compound  system  functional  remark  result
single gas-phase pair of neutral Ne and Nb atoms  lowest electronic state found, head-on collision, vs. center-of-mass energy  scalar-relativistic Hartree-Fock  not checked against measurements  minimum internuclear distance at a collision energy of 1000 eV 0.4713 Å; minimum internuclear distance at a collision energy of 3000 eV 0.3074 Å
an isolated pair of neutral Co and Br atoms  lowest electronic state found, head-on collision, by centre-of-mass energy  scalar-relativistic CCSD(T)  not checked against measurements  minimum internuclear distance at a collision energy of 1000 eV 0.570 Å
single gas-phase pair of neutral Mg and Sn atoms  lowest electronic state found, head-on collision, vs. center-of-mass energy  scalar-relativistic LDA  not checked against measurements  minimum internuclear distance at a collision energy of 1000 eV 0.522 Å; minimum internuclear distance at a collision energy of 3000 eV 0.3517 Å
an isolated pair of neutral Ar and Zr atoms  lowest electronic state found, head-on collision, by centre-of-mass energy  scalar-relativistic PBE0  not checked against measurements  minimum internuclear distance at a collision energy of 1000 eV 0.550 Å; minimum internuclear distance at a collision energy of 3000 eV 0.376 Å
single gas-phase pair of neutral Mn and Bi atoms  lowest electronic state found, head-on collision, vs. center-of-mass energy  scalar-relativistic Hartree-Fock  not checked against measurements  minimum internuclear distance at a collision energy of 1000 eV 0.664 Å; minimum internuclear distance at a collision energy of 3000 eV 0.4805 Å
single gas-phase pair of neutral F and Cl atoms  lowest electronic state found, head-on collision, vs. center-of-mass energy  scalar-relativistic Hartree-Fock  not checked against measurements  minimum internuclear distance at a collision energy of 1 eV 1.361 Å; minimum internuclear distance at a collision energy of 3 eV 1.270 Å; minimum internuclear distance at a collision energy of 10 eV 1.121 Å; minimum internuclear distance at a collision energy of 30 eV 0.952 Å; minimum internuclear distance at a collision energy of 100 eV 0.752 Å; minimum internuclear distance at a collision energy of 300 eV 0.565 Å
single gas-phase pair of neutral N and W atoms  lowest electronic state found, head-on collision, vs. center-of-mass energy  scalar-relativistic MP2  not checked against measurements; lacks spin-orbit coupling, which matters here  minimum internuclear distance at a collision energy of 1 eV 1.288 Å; minimum internuclear distance at a collision energy of 3 eV 1.256 Å; minimum internuclear distance at a collision energy of 10 eV 1.174 Å; minimum internuclear distance at a collision energy of 30 eV 1.040 Å; minimum internuclear distance at a collision energy of 100 eV 0.848 Å
an isolated pair of neutral Cl and Kr atoms  lowest electronic state found, head-on collision, by centre-of-mass energy  scalar-relativistic LDA  not checked against measurements  minimum internuclear distance at a collision energy of 1 eV 2.114 Å; minimum internuclear distance at a collision energy of 3 eV 1.919 Å; minimum internuclear distance at a collision energy of 10 eV 1.636 Å; minimum internuclear distance at a collision energy of 30 eV 1.341 Å; minimum internuclear distance at a collision energy of 100 eV 1.048 Å; minimum internuclear distance at a collision energy of 300 eV 0.776 Å
single gas-phase pair of neutral Se and Sn atoms  lowest electronic state found, head-on collision, vs. center-of-mass energy  scalar-relativistic Hartree-Fock  not checked against measurements  minimum internuclear distance at a collision energy of 1 eV 1.900 Å; minimum internuclear distance at a collision energy of 3 eV 1.823 Å; minimum internuclear distance at a collision energy of 10 eV 1.657 Å; minimum internuclear distance at a collision energy of 30 eV 1.436 Å; minimum internuclear distance at a collision energy of 100 eV 1.151 Å; minimum internuclear distance at a collision energy of 300 eV 0.911 Å
single gas-phase pair of neutral Br and Xe atoms  lowest electronic state found, head-on collision, vs. center-of-mass energy  scalar-relativistic r2SCAN  not checked against measurements  minimum internuclear distance at a collision energy of 1 eV 2.447 Å; minimum internuclear distance at a collision energy of 3 eV 2.205 Å; minimum internuclear distance at a collision energy of 10 eV 1.888 Å; minimum internuclear distance at a collision energy of 30 eV 1.573 Å; minimum internuclear distance at a collision energy of 100 eV 1.237 Å; minimum internuclear distance at a collision energy of 300 eV 0.946 Å
single gas-phase pair of neutral Be and Rh atoms  lowest electronic state found, head-on collision, vs. center-of-mass energy  scalar-relativistic CCSD(T)  not checked against measurements  minimum internuclear distance at a collision energy of 1 eV 1.428 Å; minimum internuclear distance at a collision energy of 3 eV 1.347 Å; minimum internuclear distance at a collision energy of 10 eV 1.187 Å; minimum internuclear distance at a collision energy of 30 eV 0.982 Å; minimum internuclear distance at a collision energy of 100 eV 0.752 Å; minimum internuclear distance at a collision energy of 300 eV 0.544 Å
single gas-phase pair of neutral Cr and Y atoms  lowest electronic state found, head-on collision, vs. center-of-mass energy  scalar-relativistic PBE0  not checked against measurements  minimum internuclear distance at a collision energy of 1 eV 1.871 Å; minimum internuclear distance at a collision energy of 3 eV 1.694 Å; minimum internuclear distance at a collision energy of 10 eV 1.486 Å; minimum internuclear distance at a collision energy of 30 eV 1.269 Å; minimum internuclear distance at a collision energy of 100 eV 1.021 Å; minimum internuclear distance at a collision energy of 300 eV 0.803 Å
single gas-phase pair of neutral Ge and Sr atoms  lowest electronic state found, head-on collision, vs. center-of-mass energy  scalar-relativistic MP2  not checked against measurements  minimum internuclear distance at a collision energy of 1000 eV 0.614 Å; minimum internuclear distance at a collision energy of 3000 eV 0.4299 Å
single gas-phase pair of neutral Mn and Tl atoms  lowest electronic state found, head-on collision, vs. center-of-mass energy  scalar-relativistic ωB97M-V  not checked against measurements  minimum internuclear distance at a collision energy of 300 eV 0.888 Å; minimum internuclear distance at a collision energy of 1000 eV 0.656 Å; minimum internuclear distance at a collision energy of 3000 eV 0.475 Å
single gas-phase pair of neutral Be and Si atoms  lowest electronic state found, head-on collision, vs. center-of-mass energy  scalar-relativistic CCSD(T)  not checked against measurements  minimum internuclear distance at a collision energy of 1 eV 1.620 Å; minimum internuclear distance at a collision energy of 3 eV 1.492 Å; minimum internuclear distance at a collision energy of 10 eV 1.238 Å; minimum internuclear distance at a collision energy of 30 eV 0.914 Å; minimum internuclear distance at a collision energy of 100 eV 0.622 Å; minimum internuclear distance at a collision energy of 300 eV 0.4238 Å
single gas-phase pair of neutral Ar and Y atoms  lowest electronic state found, head-on collision, vs. center-of-mass energy  scalar-relativistic Hartree-Fock  not checked against measurements  minimum internuclear distance at a collision energy of 1 eV 2.537 Å; minimum internuclear distance at a collision energy of 3 eV 2.141 Å; minimum internuclear distance at a collision energy of 10 eV 1.780 Å; minimum internuclear distance at a collision energy of 30 eV 1.450 Å; minimum internuclear distance at a collision energy of 100 eV 1.093 Å; minimum internuclear distance at a collision energy of 300 eV 0.814 Å